DFT results

zircon-type lutetium orthovanadate in I41/amd
functional: PBEsol+DMFT
maximum dynamically screened moment of a d shell in the paramagnetic state: 0.000 μB
largest unscreened (instantaneous) d-shell local moment: 1.475 μB

CrTe2I in C2/m, 2D form, layer count 1
functional: PBEsol+DMFT
maximum dynamically screened moment of a d shell in the paramagnetic state: 3.472 μB
largest unscreened (instantaneous) d-shell local moment: 3.669 μB

CoAl6Si2 in P31m, neutral Si vacancy (VSi), 27-atom supercell
functional: PBEsol+DMFT
maximum dynamically screened moment of a d shell in the paramagnetic state: 0.044 μB
largest unscreened (instantaneous) d-shell local moment: 1.296 μB

iron monoboride in Cmcm
functional: PBEsol+DMFT
maximum dynamically screened moment of a d shell in the paramagnetic state: 0.795 μB
largest unscreened (instantaneous) d-shell local moment: 1.837 μB
quasiparticle mass enhancement: 2.267